First-principles data

Si–O bond cleavage in Si(OH)3-OSiH3 (a cluster model of SiO2) by HF2⁻ in aqueous solution (1 M etchant, 4 more waters treated explicitly, associative channel) was studied in ωB97M-V/SMD//B3LYP-D4 (remark: this method missed its lab check), where its G(adduct intermediate) − G(separated reactants) at 25 °C equals 26.2 kJ mol⁻¹.

Y–O bond cleavage in the yttrium silicate cluster model Y(OH)2(H2O)–OSi(OH)3 by HF with H3O⁺ in aqueous solution (3 extra explicit H2O, [preassociated etchant] = 1 M, via initial coordination of the entering group to the metal) was studied in PBE0-D3(BJ)/SMD//B3LYP-D4 (remark: this method missed its lab check; includes the metal's uptake of water; the metal may hold too few waters; forms with a further bridge, which can be much lower, were left out), where its G(intermediate) − G(separated reactants) at 25 °C (bond intact, new non-aqua ligand on the metal) equals -156.1 kJ mol⁻¹ and its relative free energy of TS2 at 25 °C (Y-O cleavage, separated reactants taken as zero) equals -112.8 kJ mol⁻¹.

H3O⁺-mediated Ga–As bond hydrolysis in Ga(OH)2(H2O)–AsH2 (GaAs cluster model) in aqueous solution (1 M etchant, +2 explicit H2O, hydrolytic cleavage) was studied in r2SCAN-D4/SMD//B3LYP-D4 (remark: this method missed its lab check; includes the metal's uptake of water; the metal may hold too few waters), where its Gibbs energy of the reaction intermediate referenced to the infinitely separated reactants (bond still intact, nothing newly coordinated to the metal except water, 25 °C) equals 0.7 kJ mol⁻¹ and its relative Gibbs energy of the post-reaction complex (25 °C, separated reactants as zero) equals -5.5 kJ mol⁻¹.

the aqueous cleavage of the Ge-O bond of GeH(GeH3)2-OH (a cluster model of germanium) by F⁻ (1 M etchant, 3 more waters treated explicitly, associative channel) was studied in r2SCAN-D4/SMD//B3LYP-D4 (remark: this method missed its lab check), where its G(adduct intermediate) − G(separated reactants) at 25 °C equals 45.8 kJ mol⁻¹, its G(TS2) − ΣG(isolated reactants) for Ge–O bond breaking with 2 H transfers at 25 °C equals 76.1 kJ mol⁻¹ and its relative Gibbs energy of the post-reaction complex (25 °C, separated reactants as zero) equals 73.5 kJ mol⁻¹.

Within ωB97M-V/C-PCM//B3LYP-D4, the aqueous cleavage of the Si-O bond of Si(CH3)2-O in the ring Si(CH3)2O(SiH2O)3 (a cluster model of a low-k organosilicate) by acid hydrolysis with H3O⁺ (3 further explicit waters, etchant at 1 mol/L, associative path) (remark: this method missed its lab check; a structure keeps a stray imaginary mode; probably too high, as the hydronium must stay beside the bond) is found to have a G(adduct intermediate) − G(separated reactants) at 25 °C of 102.6 kJ mol⁻¹.

Within PBE0-D3(BJ)/SMD//B3LYP-D4, the aqueous cleavage of the Si-O bond of Si(CH3)(OH)2-OSiH3 (a cluster model of a low-k organosilicate) by water (helped by F⁻) (1 M etchant, 3 more waters treated explicitly, associative channel) (remark: this method missed its lab check) is found to have a G(adduct intermediate) − G(separated reactants) at 25 °C of 78.6 kJ mol⁻¹ and a G(TS2) − G(separated reactants) for Si–O bond breaking with H transfer at 25 °C of 87.4 kJ mol⁻¹.

the aqueous cleavage of the V-O bond of VO(OH)2-OVO(OH)2 (a cluster model of V2O5) by F⁻ (3 further explicit waters, etchant at 1 mol/L, a path on which the metal first binds the new group) was studied in PBE0-D3(BJ)/SMD//B3LYP-D4 (remark: this method missed its lab check; includes the metal's uptake of water; the metal may hold too few waters; forms with a further bridge, which can be much lower, were left out), where its G(intermediate) − G(separated reactants) at 25 °C (bond intact, new non-aqua ligand on the metal) equals -30.1 kJ mol⁻¹ and its relative Gibbs energy of the post-reaction complex (25 °C, separated reactants as zero) equals -7.2 kJ mol⁻¹.